[HSE06-D3(BJ)//r²SCAN+rVV10] amorphous SiO2 with a surface Si-CH3 density of 4.1 nm⁻², etch step (*O)3Si(CH3) + HF(g) → (*O)3SiF + CH4(g) (HF replacing CH3), initial d(Si-O) = 1.61, 1.64, 1.66 Å and d(Si-C) = 1.84 Å at the reacting Si, 1.84 Å bond broken, cell area 1.45 nm² (remark: may include the release of crowding strain; one patch of a glass that a learned potential made; one site of one small amorphous model): calculated band gap Eg of the thin slab after reaction (surface states included, any gas-phase product removed) = 6.85 eV, top of the slab's occupied states relative to vacuum at the end of the step, with any evolved gas removed = -8.07 eV, lowest unoccupied energy level of the slab relative to vacuum after the reaction step and removal of any gaseous product = -1.22 eV
[HSE06-D3(BJ)//r²SCAN+rVV10] (110)-oriented silicon in which every top surface atom carries one F atom, etch step (*Si)(*SiF)2SiF + H2O(g) + H2O(g) → (*Si)(*SiF)2Si(OH) + HF(g) + H2O(g) (H2O replacing F, with a second H2O as the proton's relay), cell area 1.25 nm² (remark: its k-points omit Γ, so the gap may be too wide): calculated pre-reaction bandgap of the thin slab with surface states = 2.43 eV, highest occupied orbital energy of the initial slab on the absolute vacuum scale = -7.36 eV, lowest unoccupied orbital energy of the initial slab on the absolute vacuum scale = -4.93 eV, calculated band gap of the thin slab at the transition state, including surface states = 2.39 eV, calculated band gap Eg of the thin slab after reaction (surface states included, any gas-phase product removed) = 2.43 eV, top of the slab's occupied states relative to vacuum at the end of the step, with any evolved gas removed = -7.26 eV